DFT results

At the r2SCAN level, Nb_Mg-doped MgZnO2 (Pmc2_1, 3.12% of Mg sites, 6.6×10^20 cm^-3) (ordered alloy, periodic array of neutral dopants, at the undoped r2SCAN lattice, site symmetry m) (remark: not checked against measurements) shows a mean bond distance between the niobium atom and its first neighbours of 2.062 Å, a shortest Nb nearest-neighbor distance of 2.025 Å, a length of the longest bond between niobium and its nearest neighbours of 2.169 Å, a Nb displacement from the substitutional site of 0.35 Å, a net magnetic moment per dopant of 2.01 μ_B and an avg. NN bond length of the replaced host atom (undoped) of 1.964 Å.